Simulation summary

When La2TeSeHF (space group Imm2) is calculated with HSE06, the mean distance from F to its 3 nearest neighbours is 2.436 Å.